Computed values

compound & symmetry & system & functional & remark & result \\
\hline
monoclinic HfO2 & - & Ca_Hf-H_i complex, charge -1 & r2SCAN meta-GGA & such values missed their lab check, which had only other elements & initial-state Hf 4f binding-energy shift from the perfect crystal (one atom 3.0 Å from the defect's centre) -0.32 eV; initial-state Hf 4f binding-energy shift from the perfect crystal (one atom 3.1 Å from the defect's centre) -0.02 eV; initial-state Hf 4f binding-energy shift from the perfect crystal (one atom 3.3 Å from the defect's centre) -0.16 eV; initial-state Hf 4f binding-energy shift from the perfect crystal (one atom 3.7 Å from the defect's centre) -0.38 eV; initial-state Hf 4f binding-energy shift from the perfect crystal (one atom 3.8 Å from the defect's centre) -0.11 eV \\
hexagonal La2O3 & P-3m1, #164 & O_i-O_i complex, charge -1, spin 1/2, about C1 symmetry, nucleus: La with 8 O at 2.34 to 2.87 Å, 2.71 Å from the atom with the most spin & r2SCAN on HSE06 geometries & this charge is never the stable one & net spin on the atom (in its Voronoi cell) -0.005 electrons \\
the gas-phase dissociative ionization e⁻ + Ni(OH)(dmamp) → Ni(dmamp) + OH⁺ + 2 e⁻ & - & dmamp: 1-dimethylamino-2-methyl-2-propoxo & PBE0-D3(BJ)//ωB97X-D3(BJ) & not checked against measurements & thermochemical threshold energy at 0 K 17.10 eV \\
RuO4/Ge(100)-(2×1) with OH and H on opposite ends of each dimer and every OH on the same side of the row & - & coverage 0.78 per nm², reacted: RuO4H (with H from the surface, on Ge) & r2SCAN+rVV10 & not checked against measurements; other products may be lower & reactive adsorption energy from the gas (negative if exothermic) -3.63 eV \\
short-circuited metal/ferroelectric/metal stack of wurtzite Al0.67Sc0.33N (0001) on Mo(110), topped by W(110) & - & 8 cation planes thick, ordered alloy with zigzag chains of the rarer cation, bcc Mo and bcc W strained to fit the film, abrupt single-domain model, polarized toward the top interface & TASK on r2SCAN+rVV10 geometries & not checked against measurements & out-of-plane electric field in the film (negative if it opposes the polarization) 2.6 MV/cm \\
cubic Y2O3 & Ia-3, #206 & Al_Y-Ca_Y complex, charge 0, spin 1/2, on the Y site with 6 O at a mean 2.28 Å and the Y site with 6 O at a mean 2.28 Å, about C1 symmetry, nucleus: Y with 6 O at 2.23 to 2.38 Å, 2.28 Å from the atom with the most spin & r2SCAN on HSE06 geometries & a lower, rearranged state exists & net spin on the atom (in its Voronoi cell) -0.008 electrons \\
intermediate 2 of the aqueous Al(OH)2(H2O)-PH2 + HCl reaction (Al-P bond breaking, cluster model of AlP) & - & 3 further explicit waters, etchant at 1 mol/L, its parts already together, a path on which the metal first binds the new group; at this point: with the bond whole and a new group other than water on the metal & B3LYP-D4/C-PCM & - & Al-P distance (bond to the leaving group) 2.699 Å; Al-Cl distance (new bond) 2.230 Å; angle between the new bond and the bond to the leaving group 86 degrees \\
zinc selenide ZnSe & - & V_Se-H_i complex, charge -1, C2v symmetry, local vibrational mode: the 3rd highest of 3, a bend or wag of H across its bonds to Zn and Zn & r2SCAN meta-GGA & the cell may be too small & isotope shift of the harmonic wavenumber (D in place of the defect's H) -167.4 cm-1; harmonic H/D wavenumber ratio (D in place of the defect's H) 1.404 \\
CF2/anatase-TiO2(001), clean surface & - & coverage 0.78 per nm², intact & RPBE-D3//r2SCAN+rVV10 & not checked against measurements; the real surface's reconstruction is left out; the surface is metastable, as it has a lower form; at best metastable, as a reacted form is lower in r2SCAN+rVV10; a bond of the surface opens & adsorption energy (negative if bound) -2.36 eV \\
dissociation of adsorbed HCOOH into HCOO* and H* on Ru(10-15) carrying 0.6 p-cymene per nm² & - & 1.69 nm² cell, cymene: p-cymene & optB88-vdW//rev-vdW-DF2 & the same calculation in rev-vdW-DF2 missed its lab check on clean surfaces' barriers; an adsorbed state may be short-lived; the search may have missed a lower arrangement of the layer & activation barrier from the adsorbed reactant 0.59 eV \\
beta-Si3N4 & - & Si_N-Si_N complex, charge -1, spin 1/2, on the N site with 3 Si at a mean 1.73 Å and the N site with 3 Si at a mean 1.73 Å, about C1 symmetry, nucleus: Si with 4 N at 1.73 to 1.74 Å, 5.29 Å from the atom with the most spin & HSE06 hybrid DFT & this charge is never the stable one; the isotropic part lacks core polarization & isotropic ²⁹Si hyperfine coupling a -32.0 MHz; axial ²⁹Si hyperfine coupling b (A∥ = a + 2b) -1.72 MHz \\
Cl loss from SiCl3* to give SiCl2* and Cl* on the Si-terminated (210) facet of HfSi (axis convention b < c < a) & - & - & optB88-vdW//rev-vdW-DF2 & not checked against measurements & reaction energy (each species adsorbed separately) -0.35 eV \\